Calculated properties

When ScB₃N₄ (Amm2) (chemically ordered, Ima2) is calculated with DFT-LDA, the volume is 7.8 Å^3/atom.

We ran HSE06+BSE on Y₂C₃N₆ (C2/m) ((001)-plane biaxial strain: +2.4%) and found that its ground-state direct-exciton binding energy is 0.828 eV, its energy of the first bright exciton is 3.002 eV and its real part of the complex refractive index at 589 nm with excitonic effects is 2.186.